At the DFT-r2SCAN level, rhombohedral potassium iodate in No. 146 shows a highest Γ-point phonon frequency without LO–TO splitting of 797 cm-1, a dS/dΩ of the strongest Raman line within 700–1400 cm⁻¹ of 1039.1 10⁻⁹ per cm and steradian, a total Raman efficiency S_tot in the 700–1400 cm⁻¹ window without LO lines of 2279.9 10⁻⁹ per cm and steradian and an area of the most intense Raman band in the 700–1400 cm⁻¹ range as a percentage of the full-spectrum area of 33 %.